DFT results

compound; space group; system; experiment; functional; remark; result
triclinic ScK3H4F2; #2; -; -; r2SCAN+rVV10; doubtful: the cell and its end members may not have kept one structure; enthalpy of mixing ΔH_mix from the C2/m end members K3ScF6 and K3ScH6 -0.995 meV/atom
Zr2IrCo3; R-3m; neutral Co vacancy, 24-atom cell, from the pure elements; -; MACE-MPA-0 (machine-learned potential); -; ΔEf 1.98 eV
Ba3Sn2BiO9; P-3m1; neutral Sn vacancy, 30-atom cell; -; r2SCAN+SOC; doubtful: a missing or small moment may come from starting with too little spin, or none; DOS near EF (about ±0.4 eV) 0.534 states/eV per atom
anti-ThCr2Si2-type BiLa2O2; -; substitutional Re on the Bi site, substitution level 1/5; -; hybrid DFT (HSE06); -; ΔE_sub 5.26 eV
monoclinic Al3Ga2Mg2(100) slab; #12; film thickness 9.5 Å; -; vdW-DF-cx; -; workfunction 3.78 eV
LuH2Br; -; neutral Lu vacancy in a sheet, 32-atom cell, from the pure elements; -; hybrid DFT (HSE06); doubtful: it includes the strain energy of another functional's geometry; ΔEf 6.81 eV
rhombohedral PdCa4O6; #167; substitutional Mg on the Ca site (6-fold site), substitution level 1/16; -; HSEsol; -; "calculated max. energy gap near EF 3.637 eV; calculated electronic gap between occupied and empty levels 3.637 eV"
orthorhombic PtPdLa2Mg4; #38; -; -; SevenNet-l3i5 (machine-learned potential); -; "isotropic aggregate VS 1.498 km/s; elastic Debye temperature θD 175.2 K"
Ti3VO8; Immm; -; -; DFT (r2SCAN); -; "theoretical density 4.336 g cm⁻³; average nearest-neighbor distance 1.936 Å; lattice parameter a 5.922 Å; unit-cell edge length b 6.443 Å; c-axis length 6.475 Å; mean interatomic distance between vanadium and its 6 nearest neighbouring atoms 1.940 Å"
tetragonal uranium oxysulfide (UOS); #129; -; ordered moment = 1.9 μB (for U, 4.2 K); PBEsol+U; -; highest spin moment of any atom 1.676 μ_B
rhombohedral PtMn3Nb2; #166; neutral Mn-on-Nb antisite defect, pure-element reservoirs, 24-atom supercell; -; DFT (r2SCAN); doubtful; ΔEf -0.75 eV
monoclinic Ga2In6As5Sb3; #8; substitutional Sn on the Sb site (site 2 of 3), substitution level 1/6; -; hybrid DFT (HSE06); -; ΔE_sub 1.08 eV
tetragonal RhZr4Ge; #97; substitutional Y on the Zr site, substitution level 1/16; -; DFT (r2SCAN); -; DOS near EF (about ±0.4 eV) 0.935 states/eV per atom
monoclinic Ga2InAs3(100) slab; #5; film thickness 18.4 Å; -; r2SCAN+D3(BJ)-ATM; -; CBM depth below vacuum 4.04 eV
Ti3PdPt2In3; P-6; -; -; AM05; doubtful: it includes the strain energy of another functional's geometry; heat of formation -0.53 eV atom⁻¹
BaPt4B4; I4/m; Ga substituting for B, 1 in 12; -; r2SCAN+SOC; -; DOS near EF (about ±0.4 eV) 0.252 states/eV per atom
monoclinic Mg2SrI6; #12; freestanding sheet, 1L nanosheet; -; rev-vdW-DF2; -; ionisation energy 6.62 eV
monoclinic Sn2RbKS2O; #12; -; -; r2SCAN0; doubtful: it includes the strain energy of another functional's geometry; enthalpy of mixing ΔH_mix from the R-3m end members KRbSn2O3 and KRbSn2S3 -3.788 meV/atom
tetragonal MnTa3(110) slab; #123; film thickness 4.4 Å; -; DFT (PBEsol); -; DOS near EF (about ±0.2 eV) 1.468 states/eV per atom
Ta4Nb3V; P4/mmm; -; -; hybrid DFT (HSE06); -; DOS near EF (about ±0.4 eV) 1.173 states/eV per atom
orthorhombic BiCu4Sr4Sb3; #44; -; -; r2SCAN+D3(BJ)-ATM; -; enthalpy of mixing ΔH_mix from the P63/mmc end members SrCuBi and SrCuSb 1.499 meV/atom
monoclinic TiHfS2Se2; #10; neutral Se-on-S antisite defect, calculated in a cell of 24 atoms; -; r2SCAN+D3(BJ); -; DOS near EF (about ±0.4 eV) 0.132 states/eV per atom
monoclinic MoMgF6; #12; freestanding sheet, 1L nanosheet; -; DFT (LDA); -; magnetic moment per atom 0.25 μB/atom
K3NaFe2O8; P-3m1; Mn substituting for Fe, 1 in 4; -; MVS; -; "total spin magnetic moment of the cell 7 μ_B; highest spin moment of any atom 1.593 μ_B"